Calculated properties

* hexagonal Th7Co3 in P63mc, No. 186: r²SCAN small-sphere absorption in water over the 400–700 nm range 11 μm²/μm³, small-sphere absorption in water over the 700–1350 nm range 2.6 μm²/μm³
* tetragonal CaAgMgF6 in P42nm, No. 102: r²SCAN enthalpy of formation -3.06 eV atom⁻¹
* C17H19NO2 in Cc: r2SCAN+rVV10 mean Bader charge on carbon atoms 0.12 e, mean Bader charge on hydrogen atoms 0.08 e, mean Bader charge on oxygen atoms -1.17 e, mean Bader charge on nitrogen atoms -1.08 e
* orthorhombic Sr6Cu2In in Immm, No. 71: r²SCAN Bader volume averaged over Sr sites 27.6 Å^3, Bader volume averaged over Cu sites 39.0 Å^3, Bader volume averaged over In sites 69.8 Å^3
* monoclinic Ca2AgSn3 in Cm, No. 8: r²SCAN calculated SOC-corrected band gap 0.00 eV
* tetragonal YZn2Sn in P4/mmm, No. 123: r²SCAN enthalpy of formation -0.41 eV atom⁻¹
* monoclinic NaSnO(AsO4) in C2/c, No. 15: r²SCAN enthalpy of formation -1.75 eV atom⁻¹
* Nb6WRh in I4/mmm: r²SCAN bulk elastic modulus 206 GPa
* Zr2Ru5GaB2 in P4/mbm: r²SCAN enthalpy of formation -0.68 eV atom⁻¹
* tetragonal Hf4VZn3 in P4/mmm, No. 123: r²SCAN nearest-neighbour Hf–Zn distance 2.85 Å, nearest-neighbour Hf–V distance 2.87 Å
* Ag4Au7Al in P-3m1: r²SCAN Ag 4d contribution to N(E_F) in states per eV per Ag atom 0.040, Au 5d contribution to N(E_F) in states per eV per Au atom 0.084, Al 3p contribution to N(E_F) in states per eV per Al atom 0.27
* tetragonal Fe4CoRh3 in P4/mmm, No. 123: r²SCAN interband contribution to ε_2 at 0.5 eV 36, interband contribution to ε_2 at 0.75 eV 24, interband contribution to ε_2 at 1 eV 19, interband contribution to ε_2 at 1.25 eV 20, interband contribution to ε_2 at 1.5 eV 25, interband contribution to ε_2 at 2 eV 23